| formula | case | functional | remark | result |
|---|---|---|---|---|
| zincite (ZnO) | Ag-vacancy pair (Ag$_{\mathrm{Zn}}$–V$_{\mathrm{Zn}}$), charge +1, spin 1, about C1 symmetry, nucleus: O with 3 Zn at 1.96 to 2.00 Å and 1 Ag at 2.25 Å, 6.22 Å from the atom with the most spin | HSE06 | the ground state is unsure | principal ¹⁷O hyperfine value (smallest in size) -5.76 MHz; principal ¹⁷O hyperfine value (middle in size) -6.10 MHz; principal ¹⁷O hyperfine value (largest in size) -45.8 MHz; core-polarization part of the isotropic ¹⁷O hyperfine coupling 11.5 MHz |
| amorphous 3:2:1 indium-gallium-zinc oxide | Zn atom (bonded to 4 O at 1.97 to 2.04 Å), pristine structure from quench run 8 | LAK on r2SCAN geometries | such values missed their lab check; a learned potential made the glass | quadrupole coupling C_Q of ⁶⁷Zn -19.6 MHz |